Simulation summary

| Crystal | Method | Remark | Result |
|---|---|---|---|
| TiN(001) on Pd2Si(10−11) (Fe2P structure) | r2SCAN+rVV10 | - | work of separation 1.70 J/m²; work of adhesion (at most twice the metal's surface energy) 1.70 J/m²; contact angle 92 degrees; spacing 2.03 Å |
| P63/mmc MoTe2(0001) on R-3 In6WO12(0001) | r2SCAN+rVV10 | - | work of separation 0.45 J/m²; shortest distance across 3.12 Å; interface dipole -0.52 eV |
| bilayer CoI₂ | r2SCAN+rVV10 | - | work of separation 0.219 J/m²; shear stiffness 9.4 GPa/nm; gap between the layers' outermost nuclei 3.543 Å |
| Pcca BiGaO3(100) on Cmc21 Si2N2O(110) | r2SCAN+rVV10 | - | work of separation 2.44 J/m²; shortest distance across 1.62 Å; interface dipole -1.22 eV |
| I41/amd BaCu2O2(100) on R-3 MgPSe3(0001) | r2SCAN+rVV10 | - | work of separation 0.49 J/m²; shortest distance across 2.32 Å; interface dipole -1.74 eV |
| TiSi₂(010) [Fddd] on zinc-blende AlSb(110) | r2SCAN+rVV10 | this method failed a lab check: work of separation | work of separation 1.38 J/m² |
| orthorhombic CaTi₂O₄(001) on orthorhombic CrB(010) | r2SCAN+rVV10 | - | work of separation 3.41 J/m²; shortest distance across 1.91 Å; contact potential -1.38 eV |
| Cmcm SrSn(111) on Pnma Sr2Ge(001) | r2SCAN+rVV10 | this method failed a lab check: work of separation | work of separation 0.89 J/m² |
| Mo(110)/YTaO₄(1̄11) (M′-fergusonite type) stack | r2SCAN+rVV10 | this method failed a lab check: a work of adhesion's change between two substrates | work of separation 1.83 J/m²; work of adhesion (at most twice the metal's surface energy) 1.83 J/m²; contact angle 117 degrees |
| half-Heusler LiAlSi(110) on tetragonal HgCdTe₂(100) [zincblende (110)] | r2SCAN+rVV10 | - | work of separation 0.80 J/m²; shortest distance across 2.48 Å; interface dipole -0.45 eV |
| Fm-3m BaTe(100) on P21/m Zn3Mo2O9(10-2) | r2SCAN+rVV10 | - | work of separation 0.56 J/m²; shortest distance across 2.59 Å; interface dipole -1.00 eV |
| TiAl(101)/YF₃(010) (β-YF3 type) stack | r2SCAN+rVV10 | this method failed a lab check: a work of adhesion's change between two substrates | work of separation 0.50 J/m²; work of adhesion (at most twice the metal's surface energy) 0.50 J/m²; contact angle 139 degrees |
| I41/amd YSi2(103) on Pnma GeSe(100) | r2SCAN+rVV10 | this method failed a lab check: work of separation | work of separation 0.67 J/m² |
| half-Heusler VFeSb(110) on SiO₂(100) [I4̄2d] | r2SCAN+rVV10 | - | work of separation 1.20 J/m²; shortest distance across 1.79 Å; interface dipole -0.77 eV |
| tetragonal CdZnTe₂(100) [zincblende (110)] on SnSe(010) [Cmcm] | r2SCAN+rVV10 | - | work of separation 0.32 J/m²; shortest distance across 3.12 Å; interface dipole 0.40 eV |
| Be(0001)/B-terminated VB₂(0001) (aluminium diboride type) stack | r2SCAN+rVV10 | - | work of separation 3.06 J/m²; work of adhesion (at most twice the metal's surface energy) 3.06 J/m²; contact angle 58 degrees; spacing 1.54 Å |
| Ag(111)/KMgF₃(110) (cubic perovskite type) stack | r2SCAN+rVV10 | this method failed a lab check: a work of adhesion's change between two substrates | work of separation 0.44 J/m²; work of adhesion (at most twice the metal's surface energy) 0.44 J/m²; contact angle 130 degrees |
| hexagonal Li₃As(0001) on cubic ZrO₂(111) | r2SCAN+rVV10 | - | work of separation 0.61 J/m²; shortest distance across 2.01 Å; interface dipole -0.47 eV |
| fcc Pd(111) on GaSe(0001) [P6₃/mmc] | r2SCAN+rVV10 | this method failed a lab check: work of separation | work of separation 1.14 J/m² |
| cubic Ge(100) on monoclinic As₂Te₃(100) | r2SCAN+rVV10 | - | work of separation 0.78 J/m²; shortest distance across 2.34 Å; interface dipole 0.26 eV |
| cubic LaH₂(111) on hexagonal Ba₄Ta₂O₉(0001) | r2SCAN+rVV10 | this method failed a lab check: work of separation | work of separation 0.48 J/m² |
| α-Pt₂Si(112) on bcc Nb(110) | r2SCAN+rVV10 | - | work of separation 4.23 J/m²; shortest distance across 2.68 Å; contact potential 0.61 eV |
| tetragonal ScVO₄(100) on trigonal Pr₂O₃(0001) | r2SCAN+rVV10 | - | work of separation 1.36 J/m²; shortest distance across 1.99 Å; interface dipole 1.10 eV |
| Fm-3m LaBi(100) on Fm-3m DyH2(111) | r2SCAN+rVV10 | - | work of separation 1.08 J/m²; shortest distance across 2.47 Å; contact potential 0.80 eV |